DFT results

| crystal | symmetry | theory | calculated band-gap energy [eV] |
|---|---|---|---|
| GeBi<sub>4</sub>STe<sub>6</sub> | P-3m1 | rVV10 | 0.35 |